First-principles data

| formula | space group | theory | result |
|---|---|---|---|
| monoclinic MnRhSb6 | C2/m, monoclinic | r²SCAN+rVV10 | nearest neighbours (Rh–Sb) 2.62 Å; nearest neighbours (Mn–Sb) 2.67 Å |
| tetragonal ZrNbAu | P4/nmm, tetragonal | r2SCAN meta-GGA | nearest neighbours (Nb–Nb) 2.85 Å; nearest neighbours (Zr–Au) 2.87 Å |
| tetragonal ScTiZnAl | I-4m2, tetragonal | r2SCAN meta-GGA | nearest neighbours (Sc–Al) 2.88 Å; nearest neighbours (Sc–Zn) 2.88 Å; nearest neighbours (Ti–Zn) 2.88 Å |
| monoclinic PbN2I2 | C2/m, monoclinic | r²SCAN+rVV10 | nearest neighbours (N–N) 1.09 Å; nearest neighbours (Pb–I) 3.23 Å |
| cubic CmRe2O8 | Fm-3m, cubic | r2SCAN meta-GGA | nearest neighbours (Re–O) 1.75 Å; nearest neighbours (Cm–O) 2.43 Å |
| tetragonal MgPt5Zn2 | I4/mmm, tetragonal | r2SCAN meta-GGA | nearest neighbours (Pt–Zn) 2.62 Å; nearest neighbours (Mg–Pt) 2.79 Å; nearest neighbours (Pt–Pt) 2.79 Å |
| trigonal InAlW2O8 | P-3m1, trigonal | r²SCAN+U | nearest neighbours (W–O) 1.74 Å; nearest neighbours (Al–O) 1.89 Å; nearest neighbours (In–O) 2.94 Å |
| monoclinic La3Ir4Ga2 | C2/m, monoclinic | r2SCAN meta-GGA | nearest neighbours (Ir–Ga) 2.53 Å; nearest neighbours (La–Ir) 2.91 Å |
| orthorhombic LuMnO3 | Pnma, orthorhombic | r²SCAN+U | nearest neighbours (Mn–O) 1.91 Å; nearest neighbours (Lu–O) 2.19 Å |
| monoclinic LiPdAu2O4 | C2/m, monoclinic | r2SCAN meta-GGA | nearest neighbours (Au–O) 1.96 Å; nearest neighbours (Pd–O) 2.00 Å; nearest neighbours (Li–O) 2.01 Å |
| hexagonal Y(NH3)5(BH4)3 | P63, hexagonal | r²SCAN+rVV10 | nearest neighbours (N–H) 1.02 Å; nearest neighbours (H–B) 1.21 Å; nearest neighbours (N–Y) 2.39 Å |
| tetragonal Sr2CuAu4Ge3 | P-4m2, tetragonal | r2SCAN meta-GGA | nearest neighbours (Au–Ge) 2.55 Å; nearest neighbours (Cu–Au) 2.58 Å; nearest neighbours (Sr–Cu) 3.41 Å |
| hexagonal Ti3Fe3Ge2Si | P-62m, hexagonal | r2SCAN meta-GGA | nearest neighbours (Fe–Si) 2.34 Å; nearest neighbours (Fe–Ge) 2.48 Å; nearest neighbours (Ti–Ge) 2.60 Å |
| tetragonal Sr2MgIr3Ga4 | P-4m2, tetragonal | r2SCAN meta-GGA | nearest neighbours (Ir–Ga) 2.52 Å; nearest neighbours (Mg–Ga) 2.62 Å; nearest neighbours (Sr–Ir) 3.28 Å |
| Li3CrV2Se6 | C2/m | r2SCAN meta-GGA | nearest neighbours (V–Se) 2.51 Å; nearest neighbours (Cr–Se) 2.54 Å; nearest neighbours (Li–Se) 2.69 Å |
| orthorhombic Zr4PdCu3 | Pmm2, orthorhombic | r2SCAN meta-GGA | nearest neighbours (Cu–Cu) 2.59 Å; nearest neighbours (Pd–Cu) 2.66 Å; nearest neighbours (Zr–Cu) 2.75 Å; nearest neighbours (Zr–Pd) 2.76 Å |
| tetragonal Sr2PtZn4Ga3 | P-4m2, tetragonal | r2SCAN meta-GGA | nearest neighbours (Zn–Ga) 2.55 Å; nearest neighbours (Pt–Zn) 2.56 Å; nearest neighbours (Sr–Zn) 3.32 Å |
| Mg3Ag2Al7 | R-3m | r2SCAN meta-GGA | nearest neighbours (Al–Al) 2.65 Å; nearest neighbours (Ag–Al) 2.68 Å; nearest neighbours (Mg–Al) 3.10 Å; nearest neighbours (Mg–Ag) 3.13 Å |
| monoclinic Rb2ThBr4Cl2 | C2/m, monoclinic | r²SCAN+rVV10 | nearest neighbours (Th–Cl) 2.66 Å; nearest neighbours (Th–Br) 2.84 Å; nearest neighbours (Rb–Cl) 3.29 Å |
| monoclinic Ga3ZrCl7 | Cm, monoclinic | r²SCAN+rVV10 | nearest neighbours (Ga–Cl) 2.41 Å; nearest neighbours (Zr–Cl) 2.43 Å |
| tetragonal YSc2Ru3 | P4/mmm, tetragonal | r2SCAN meta-GGA | nearest neighbours (Sc–Ru) 2.78 Å; nearest neighbours (Y–Ru) 2.90 Å |
| Ni3Pt4Sn | I4/mmm | r2SCAN meta-GGA | nearest neighbours (Ni–Pt) 2.60 Å; nearest neighbours (Pt–Sn) 2.76 Å |
| orthorhombic C11H10Cl2N4OZn | Fdd2, orthorhombic | r²SCAN+rVV10 | nearest neighbours (N–H) 1.02 Å; nearest neighbours (C–H) 1.08 Å; nearest neighbours (C–O) 1.22 Å; nearest neighbours (C–N) 1.34 Å; nearest neighbours (C–C) 1.38 Å; nearest neighbours (Zn–N) 2.03 Å |
| monoclinic C6H14F2MoN2O4 | C2/c, monoclinic | r²SCAN+rVV10 | nearest neighbours (H–C) 1.09 Å; nearest neighbours (C–O) 1.26 Å; nearest neighbours (N–C) 1.32 Å; nearest neighbours (Mo–O) 1.70 Å; nearest neighbours (Mo–F) 1.90 Å |
| tetragonal Ti3NiGa2 | P4/mmm, tetragonal | r2SCAN meta-GGA | nearest neighbours (Ti–Ni) 2.62 Å; nearest neighbours (Ga–Ga) 2.78 Å; nearest neighbours (Ti–Ti) 2.78 Å |
| Ca2PdSn8 | P4/mmm | r2SCAN meta-GGA | nearest neighbours (Pd–Sn) 2.84 Å; nearest neighbours (Sn–Sn) 3.10 Å; nearest neighbours (Ca–Sn) 3.34 Å |
| hexagonal Ca2Ru12P7 | P-6, hexagonal | r2SCAN meta-GGA | nearest neighbours (Ru–P) 2.21 Å; nearest neighbours (Ca–P) 2.93 Å |
| tetragonal SrNi2Cu4 | I4/mmm, tetragonal | r2SCAN meta-GGA | nearest neighbours (Ni–Ni) 2.45 Å; nearest neighbours (Cu–Cu) 2.46 Å; nearest neighbours (Sr–Cu) 2.74 Å |
| monoclinic Sr4O(SeO3)Se2 | Pm, monoclinic | r2SCAN meta-GGA | nearest neighbours (O–Se) 1.71 Å; nearest neighbours (Sr–O) 2.32 Å; nearest neighbours (Sr–Se) 3.23 Å |
| tetragonal Cs2HgGeTe4 | I-42m, tetragonal | r²SCAN+rVV10 | nearest neighbours (Ge–Te) 2.62 Å; nearest neighbours (Hg–Te) 2.88 Å; nearest neighbours (Cs–Cs) 3.71 Å |
| Sc5Ge4 | Pnma | r2SCAN meta-GGA | nearest neighbours (Ge–Ge) 2.65 Å; nearest neighbours (Sc–Ge) 2.70 Å |
| monoclinic Sc3PdSi3 | C2/m, monoclinic | r2SCAN meta-GGA | nearest neighbours (Si–Si) 2.34 Å; nearest neighbours (Pd–Si) 2.40 Å; nearest neighbours (Sc–Si) 2.77 Å |